Computed values

Compound  System  Theory  Remark  Result
reaction Al(dmap)I* → Al(dmap)* + I* on Al/Ni-terminated NiAl(110)  dmap: 1-dimethylamino-2-propoxide  r²SCAN+rVV10//rev-vdW-DF2  this method puts whole depositions too far uphill  ΔE_rxn (species adsorbed separately) 0.18 eV
surface reaction CHCHCHCHCO(ads) + O(ads) → CCHCHCHCO(ads) + OH(ads) on Rh(111)  -  r²SCAN+rVV10//rev-vdW-DF2  the same calculation in rev-vdW-DF2 missed its lab check; the slab's lower magnetic state isn't used  E_TS − E_IS, with the reactants adsorbed separately as the initial state 1.60 eV
SiH2(NMe2)2 adsorbed on bare TiN(100)  coverage 0.86 per nm², intact  rev-vdW-DF2  the same calculation in r2SCAN+rVV10 missed its lab check  E_slab+ads − E_slab − E_ads,free -2.20 eV
two-atom system of uncharged Ti and Sn in free space  lowest electronic state found, relative to the separate atoms  scalar-relativistic CCSD(T)  not checked against measurements  two-body interaction energy at 2 Å separation 1.513 eV; two-body interaction energy at 2.4 Å separation -1.226 eV
4H-SiC  N–B complex (N_C–B_C), 4H polytype, charge +1, spin 1/2, on the hexagonal site of C and the quasi-cubic site of C, about C1 symmetry, nucleus: N with 4 Si at 1.89 to 1.91 Å, part of the defect, 3.09 Å from the atom with the most spin  r²SCAN on HSE06 geometries  -  e²Qq/h (¹⁴N) -0.31 MHz; Voronoi atomic spin population ρ 0.004 electrons
Si(nPr)Cl3 adsorbed on amorphous SiO2 with 2.1 OSiMe3 and 2.1 OH per nm²  coverage 0.69 per nm², intact  ωB97M-V//r²SCAN+rVV10  not checked against measurements; distant slab atoms move, so it may depend on the cell's size; one small patch, and a learned potential made the glass; the surface is metastable, as it has a lower form  E_slab+ads − E_slab − E_ads,free -0.76 eV
amorphous InGaZnO4  Zn atom (bonded to 4 O at 1.92 to 2.02 Å), defect-free, quenched sample 7  r²SCAN with semicore states  such values missed their lab check; a learned potential made the glass; the sign means little, as η is near 1  ⁶⁷Zn quadrupolar coupling constant C_Q 25.7 MHz
Br⁺ + Ge + 2e⁻ channel in the electron ionization of gas-phase GeBr  -  B2GP-PLYP-D3(BJ)//ωB97X-D3(BJ)  not checked against measurements; an atom's spin-orbit lowering may be too small  thermodynamic energy threshold E_thr at 0 K 15.18 eV
amorphous indium gallium zinc oxide with an atomic ratio of In:Ga:Zn = 3:1:2  O atom (bonded to 2 In and 2 Zn; 3.16 Å from the defect) at an O vacancy (charge 0; the missing O was bonded to 3 In and 1 Zn; nearest metals Zn at 1.5 Å, In at 2.0 Å, In at 2.4 Å, In at 2.7 Å and In at 3.4 Å)  LAK on r²SCAN geometries  such values missed their lab check; a learned potential made the glass; includes a lasting rearrangement of the glass  NQCC C_Q for ¹⁷O 1.00 MHz
C2H6/TiSi2(021) adsorption system (C49 phase, Si outermost layer, axes ordered a < c < b)  -  r²SCAN+rVV10//rev-vdW-DF2  the same calculation in rev-vdW-DF2 missed its lab check  chemisorption or physisorption energy (negative if bound) -0.20 eV; formation energy ΔE_f with respect to gaseous CH4 and H2 0.60 eV
aqueous cleavage of the Si-O bond of Si(CH3)-O at a corner of the cage Si4O6, whose other corners bear H (a cluster model of a low-k organosilicate) by water (helped by H3PO4)  3 further explicit waters, etchant at 1 mol/L, an alternative to the lowest path found, associative path  ωB97M-V/SMD//B3LYP-D4  this method missed its lab check  free energy of activation ΔG_act (25 °C, max. rise from reactants or any prior minimum) 77.0 kJ mol⁻¹
α-MoTe2  interstitial C atom (C_i)  HSE06 hybrid DFT  a lower state may be missing; a charge may not be stable; this method missed its lab check  most positive thermodynamically stable charge state 2 e
Ge-substituted ZrO2 (monoclinic, P21/c) with a Ge cation fraction of 9.38%  stress-free, one quasi-random Zr29Ge3O64 cell  r²SCAN+rVV10  -  effective number of nearest neighbors of Ge 5.1; d_mean(Ge), bond length 1.889 Å; effective number of nearest neighbors of Zr 6.4; d_mean(Zr), bond length 2.127 Å; effective number of nearest neighbors of O 3.1; d_mean(O), bond length 2.098 Å
amorphous indium-gallium oxide (1:2 In:Ga)  O atom (bonded to 1 In and 2 Ga at 1.89 to 2.25 Å), defect-free, quenched sample 2  r2SCAN meta-GGA  such values missed their lab check; a learned potential made the glass  NQCC C_Q for ¹⁷O -3.16 MHz; asymmetry parameter of the nuclear quadrupole interaction 0.87
bare Ru(0001) slab  H2O adsorbed on a full inhibitor layer of butanethiol (bound by BuSH → C4H9S* + ½ H2; 5.7 per nm²), 1.57 nm² cell  optB88-vdW//r²SCAN+rVV10  r2SCAN+rVV10 missed its lab check on layers' densities and losses  molecular adsorption energy, E(surface + molecule) − E(surface) − E(molecule) 0.00 eV
a-Al2SiO5  one Ar atom  PBE0-D3(BJ) on r²SCAN+rVV10 geometries  not checked against measurements; a learned potential made the glass  median activation energy of permeability for 5 model cells (peak of the lowest-barrier path across the glass, gas-phase reference) 2.89 eV